## Al5 Ga12 Zn2 (space group C2/m)
r²SCAN results
minimum Zn–Ga interatomic distance: 2.65 Å
nearest-neighbour spacing d(Al–Al): 2.68 Å
minimum Ga–Al interatomic distance: 2.71 Å

## B2 Ni5 Pd1 (space group Immm)
r²SCAN results
minimum Ni–B interatomic distance: 1.99 Å
minimum Ni–Pd interatomic distance: 2.54 Å

## Cd1 Co1 F6 Tl2 (space group R-3m)
r2SCAN+U results
minimum Co–F interatomic distance: 2.04 Å
minimum Cd–F interatomic distance: 2.22 Å
minimum Tl–F interatomic distance: 2.97 Å

## Ho1 In1 Zn1 (space group P6_3/mmc)
r²SCAN results
minimum Zn–In interatomic distance: 2.66 Å
minimum Ho–Zn interatomic distance: 3.21 Å

## K2NaScBr6 (space group P21/c)
r2SCAN+rVV10 results
minimum Sc–Br interatomic distance: 2.64 Å
minimum Na–Br interatomic distance: 2.87 Å
minimum K–Br interatomic distance: 3.25 Å

## Bi1 Zn1 (space group P6_3/mmc)
r2SCAN+rVV10 results
nearest-neighbour spacing d(Zn–Zn): 2.59 Å
minimum Zn–Bi interatomic distance: 2.97 Å

## Pt9GaAl2 (space group P4/mmm)
r²SCAN results
minimum Pt–Al interatomic distance: 2.73 Å
nearest-neighbour spacing d(Pt–Pt): 2.74 Å
minimum Pt–Ga interatomic distance: 2.75 Å

## La8 Pd5 Rh1 (space group I-4)
r²SCAN results
minimum La–Rh interatomic distance: 2.82 Å
minimum La–Pd interatomic distance: 2.91 Å

## C1 Cs1 O5 Pu1 (space group P6_3/mmc)
r2SCAN+U results
minimum C–O interatomic distance: 1.28 Å
minimum Pu–O interatomic distance: 1.80 Å
minimum Cs–O interatomic distance: 3.19 Å

## Bi1 Pb1 S3 Tl1 (space group P2_1/m)
r2SCAN+rVV10 results
minimum Bi–S interatomic distance: 2.82 Å
minimum Pb–S interatomic distance: 2.83 Å
minimum Tl–S interatomic distance: 3.15 Å

## Ga1 La4 N1 Sb1 (space group Cmcm)
r2SCAN+rVV10 results
minimum La–N interatomic distance: 2.48 Å
minimum La–Ga interatomic distance: 3.19 Å
minimum La–Sb interatomic distance: 3.20 Å

## Ba2 Co1 Cu2 La1 O7 (space group Pmmm)
r2SCAN+U results
minimum Co–O interatomic distance: 1.79 Å
minimum Cu–O interatomic distance: 1.97 Å
minimum La–O interatomic distance: 2.51 Å
minimum Ba–O interatomic distance: 2.79 Å

## TiZn4 (space group Imma)
r²SCAN results
nearest-neighbour spacing d(Zn–Zn): 2.44 Å
minimum Ti–Zn interatomic distance: 2.73 Å

## NaAg2PuCl6 (space group R-3)
r2SCAN+U results
minimum Ag–Cl interatomic distance: 2.66 Å
minimum Pu–Cl interatomic distance: 2.74 Å
minimum Na–Cl interatomic distance: 2.79 Å

## Cu1 La1 Mg1 Si2 (space group I-4m2)
r²SCAN results
nearest-neighbour spacing d(Si–Si): 2.39 Å
minimum Cu–Si interatomic distance: 2.57 Å
minimum Mg–Si interatomic distance: 2.57 Å
minimum La–Si interatomic distance: 3.23 Å

## F1 Ga1 Te1 (space group Pm)
r2SCAN+rVV10 results
minimum Ga–F interatomic distance: 1.79 Å
minimum Ga–Te interatomic distance: 2.61 Å

## K3Sc(BO3)2 (space group P-3m1)
r²SCAN results
minimum B–O interatomic distance: 1.38 Å
minimum Sc–O interatomic distance: 2.13 Å
minimum K–O interatomic distance: 2.69 Å

## Br5 K2 U1 (space group Pnma)
r2SCAN+U results
minimum U–Br interatomic distance: 2.96 Å
minimum K–Br interatomic distance: 3.34 Å

## Ca2 In1 Rh2 Sn3 (space group Cm)
r²SCAN results
minimum Rh–Sn interatomic distance: 2.70 Å
minimum Rh–In interatomic distance: 2.76 Å
minimum Ca–Rh interatomic distance: 2.98 Å

## C15H21BrO (space group P2_1)
r2SCAN+rVV10 results
minimum C–H interatomic distance: 1.09 Å
minimum C–O interatomic distance: 1.22 Å
nearest-neighbour spacing d(C–C): 1.50 Å
minimum C–Br interatomic distance: 2.01 Å

## BaAu2Si2 (space group Fddd)
r²SCAN results
minimum Au–Si interatomic distance: 2.47 Å
minimum Ba–Au interatomic distance: 3.46 Å

## Mg8AuGa2 (space group C2/m)
r²SCAN results
minimum Mg–Au interatomic distance: 2.75 Å
minimum Mg–Ga interatomic distance: 2.78 Å

## Ca2PtAs2 (space group C2/m)
r²SCAN results
minimum Pt–As interatomic distance: 2.46 Å
minimum Ca–As interatomic distance: 2.92 Å

## LiAgSnBr4 (space group Imma)
r2SCAN+rVV10 results
minimum Li–Br interatomic distance: 2.52 Å
minimum Ag–Br interatomic distance: 2.85 Å
minimum Sn–Br interatomic distance: 2.96 Å